* MnIn2F5 (Pbcn): r2SCAN+U magnetic moment 0.00 μB per atom
* rhombohedral Tl4Pm3HoS8 (R-3m): r2SCAN+rVV10 electron effective mass 1.00 electron masses
* tetragonal HfRuIr2 (P4/mmm): r2SCAN states at the Fermi level per eV per atom of its element (Hf 5d) 0.57, states at the Fermi level per eV per atom of its element (Ru 4d) 1.37, states at the Fermi level per eV per atom of its element (Ir 5d) 0.80
* padmaite (BiPdSe): r2SCAN states at the Fermi level per eV per atom of its element (Bi 6s) 0.066, states at the Fermi level per eV per atom of its element (Bi 6p) 0.21, states at the Fermi level per eV per atom of its element (Pd 4d) 0.39, states at the Fermi level per eV per atom of its element (Se 4p) 0.44
* orthorhombic TiIrZn2 (Pmmn): r2SCAN resistivity times mean free path along worst axis 21.9 ×10⁻¹⁶ Ω m²
* Ca2ZrVO6 (C2/m): r2SCAN+U mean Bader basin volume (Ca) 11.9 Å³, mean Bader basin volume (Zr) 9.8 Å³, mean Bader basin volume (V) 6.7 Å³, mean Bader basin volume (O) 13.2 Å³
* tetragonal LiTh2Si2 (P4/mbm): r2SCAN absorption of a small sphere in water (400 to 700 nm) 13 μm²/μm³, absorption of a small sphere in water (700 to 1350 nm) 4.2 μm²/μm³
* orthorhombic RbFeZrS3 (Cmcm): r2SCAN plasma frequency 1.00 eV, rms Fermi velocity 1.98 ×10⁵ m/s, resistivity times mean free path 120 ×10⁻¹⁶ Ω m², lowest plasma frequency 0.08 eV, highest plasma frequency 1.46 eV, resistivity times mean free path along best axis 62.3 ×10⁻¹⁶ Ω m²
* tetragonal Ba2CuAl7 (P-4m2): r2SCAN colour CIELAB (L*) 81, colour CIELAB (a*) 1, colour CIELAB (b*) -1, colour CIELAB (C*) 2
* C12H8MnN2O4 (C2/c): r2SCAN+rVV10 largest spin moment within a sphere 4.17 μB
* tetragonal Y4Rh2IrCu (P4/mmm): r2SCAN calculated band gap with spin-orbit coupling 0.00 eV
* orthorhombic ZrRhPdPt (Pmmm): r2SCAN mean Bader basin volume (Zr) 11.9 Å³, mean Bader basin volume (Rh) 16.4 Å³, mean Bader basin volume (Pd) 15.9 Å³, mean Bader basin volume (Pt) 18.8 Å³
* trigonal BaSrCd2O2S2 (P3m1): r2SCAN electrons per atom (filled shells, Ba 5p) 6.0, band centre from the valence band top (filled shells, Ba 5p) -10.65 eV, electrons per atom (filled shells, Cd 4d) 10, band centre from the valence band top (filled shells, Cd 4d) -7.09 eV, electrons per atom (filled shells, O 2p) 5.4, band centre from the valence band top (filled shells, O 2p) -0.92 eV
* tetragonal MgNbRu2 (P4/mmm): r2SCAN unscreened plasma energy of free electrons 5.24 eV, least unscreened plasma energy over polarisations 4.30 eV, lowest plasmon 13.90 eV, sunlight absorbed by an opaque piece 44 %, daylight through a 10 nm film 15 %, width of hyperbolic range 0.00 eV
* triclinic C22H24N2NiO8 (P-1): r2SCAN+rVV10 elastic constant (C44) 9.5 GPa, elastic constant (C55) 36.4 GPa, elastic constant (C66) 13.2 GPa, elastic constant (C14) -10.6 GPa, elastic constant (C15) 25.0 GPa, elastic constant (C16) -8.3 GPa
* monoclinic CsTl2MnBr6 (P21/c): r2SCAN+U+rVV10 magnetic moment 0.40 μB per atom